anisotropic Eliashberg theory in r2SCAN run on La4N3F (space group Cmmm, #65) finished: superconducting temperature by anisotropic Eliashberg theory in r2SCAN, with any correction for spin-orbit coupling = 1.8 K